ε-Fe2N-type W$_{2}$C, point defect Sb$_{W}$, 1 in 18 | r²SCAN | lattice constant a 5.254 Å | lattice constant c 4.791 Å | mean distance from the doped site to its 3 nearest neighbours 2.371 Å | change in volume per atom 2.165 %
AlB2As3 (space group P3m1) | r²SCAN | lattice constant a 3.578 Å | lattice constant c 8.987 Å
ordered Sr$_{0.75}$Ca$_{0.25}$Al$_{2}$ (space group No. 156), point defect La$_{Sr}$ (next to 12 Al and 4 Sr), 1 in 9 | r²SCAN | lattice constant a 5.815 Å | lattice constant c 9.398 Å | mean distance from the doped site to its 16 nearest neighbours 3.430 Å | change in volume per atom -0.502 %
V3Fe (space group P4/mmm) | GGA-PBEsol | lattice constant a 4.077 Å | lattice constant c 2.879 Å | density 7.239 g/cm³ | mean distance to the nearest neighbour 2.496 Å | mean distance from V to its 8 nearest neighbours 2.496 Å
Pt$_{2}$VSi$_{3}$ (space group No. 115) | r²SCAN | lattice constant a 4.098 Å | lattice constant c 5.733 Å | density 9.061 g/cm³ | mean distance to the nearest neighbour 2.497 Å | mean distance from Pt to its 8 nearest neighbours 2.501 Å
AlFe$_{8}$ (space group No. 139), point defect Pt$_{Fe}$ (next to 1 Al and 13 Fe), 1 in 24 | r²SCAN | lattice constant a 8.616 Å | lattice constant c 2.923 Å | mean distance from the doped site to its 14 nearest neighbours 2.695 Å | change in volume per atom 1.487 %
Lu$_{3}$YLa$_{2}$O$_{9}$ (space group No. 156), point defect S$_{O}$ (site 7 of 9), 11.1% S | HSE | lattice constant a 3.737 Å | lattice constant c 19.22 Å | mean distance from the doped site to its 4 nearest neighbours 2.654 Å | change in volume per atom 10.01 %
wurtzstannite SnZnCu$_{2}$S$_{4}$ | r²SCAN | lattice constant a 7.606 Å | lattice constant b 6.615 Å | lattice constant c 6.305 Å
RbK3Au2P2 (space group Pm) | r²SCAN | lattice constant a 6.147 Å | lattice constant b 6.259 Å | lattice constant c 6.256 Å
AgNaF$_{2}$ (space group No. 166), point defect Mg$_{Na}$, 1 in 7 | r²SCAN | lattice constant a 3.205 Å | lattice constant c 19.83 Å | mean distance from the doped site to its 6 nearest neighbours 1.985 Å | change in volume per atom -1.686 %
Pt$_{7}$Mn (space group No. 139), point defect Mg$_{Mn}$, 1 in 4 | r²SCAN | lattice constant a 5.558 Å | lattice constant c 7.860 Å | mean distance from the doped site to its 12 nearest neighbours 2.785 Å | change in volume per atom 0.098 %
CoPd5 (space group R32), Cu substituting for Co, 1 in 4 | GGA-PBEsol | lattice constant a 4.689 Å | lattice constant c 13.33 Å | mean distance from the doped site to its 12 nearest neighbours 2.719 Å | change in volume per atom 0.182 %
cubic AlLiK$_{2}$H$_{6}$ | r²SCAN | lattice constant a 7.763 Å
Zn$_{2}$Cd$_{5}$S$_{7}$ (space group No. 1) | r²SCAN | lattice constant a 4.034 Å | lattice constant b 6.997 Å | lattice constant c 12.27 Å
Sn$_{4}$Cu$_{2}$Ag$_{7}$Ni$_{3}$ (space group No. 6), point defect Pt$_{Cu}$ (next to 4 Ag, 4 Ni and 4 Sn), 1 in 4 | GGA-PBEsol | lattice constant a 5.623 Å | lattice constant b 4.481 Å | lattice constant c 10.27 Å | mean distance from the doped site to its 12 nearest neighbours 2.841 Å | change in volume per atom 0.621 %
SnMgN$_{2}$ (space group No. 122), point defect Ga$_{Sn}$, 1 in 8 | r²SCAN | lattice constant a 4.795 Å | lattice constant c 9.557 Å | mean distance from the doped site to its 4 nearest neighbours 1.974 Å | change in volume per atom -1.456 %
Cu3Au-type Ir$_{3}$Ti, point defect Fe$_{Ir}$, 1 in 24 | r²SCAN | lattice constant a 3.848 Å | mean distance from the doped site to its 12 nearest neighbours 2.718 Å | change in volume per atom -0.255 %
Zn$_{2}$Au$_{2}$Pd (space group No. 166) | r²SCAN | lattice constant a 4.309 Å | lattice constant c 14.42 Å
IrNi3Si2 (space group Pmc21) | r²SCAN | lattice constant a 3.639 Å | lattice constant b 6.905 Å | lattice constant c 5.520 Å
AlP (space group No. 136) | HSE | lattice constant a 6.646 Å | lattice constant c 3.894 Å | density 2.238 g/cm³ | mean distance to the nearest neighbour 2.355 Å | shortest distance between two atoms 2.355 Å; vs observed: AlP (cubic, F-43m): density = 2.4 g/cm³ (300 K)
ordered SnS$_{1.5}$Se$_{0.5}$ (space group No. 8) | r2SCAN+D3(BJ) | lattice constant a 13.65 Å | lattice constant b 3.702 Å | lattice constant c 6.404 Å | density 4.789 g/cm³ | mean distance to the nearest neighbour 2.592 Å | β of the conventional cell 117.9 °
SrMg5In6, (010) film, about 7 Å thick ({110} on the underlying tetragonal axes) | GGA-PBEsol | lattice constant a 4.709 Å | lattice constant b 8.628 Å | mean distance to the nearest neighbour 3.132 Å | height between the outermost atoms 5.017 Å
Sc$_{6}$GeSe$_{2}$S$_{3}$ (space group No. 12), point defect Zr$_{Sc}$ (site 2 of 2), 1 in 18 | r²SCAN | lattice constant a 6.550 Å | lattice constant b 11.35 Å | lattice constant c 6.556 Å | mean distance from the doped site to its 6 nearest neighbours 2.699 Å | change in volume per atom 0.062 %
AgGaSTe (space group Cc) | HSE | lattice constant a 8.594 Å | lattice constant b 8.614 Å | lattice constant c 6.923 Å | density 5.386 g/cm³ | mean distance to the nearest neighbour 2.454 Å | β of the conventional cell 125.8 °